Computed values

crystal; functional; Sb-Si internuclear distance to the outgoing ligand in the undissociated reactant [angstrom]; sum of Wiberg-Mayer bond orders to the leaving ligand; relaxed force constant of the cleaved bond, before cleavage [N/m]; Q_Bader(L), L = leaving ligand, reactant geometry [e]; bond snapping energy (electronic, unrelaxed fragments) [kJ/mol]
the gas-phase reaction Sb(SiMe3)3 → Sb(SiMe3)2 + SiMe3; PBE0-D3(BJ); 2.568; 0.94; 134; 0.15; 276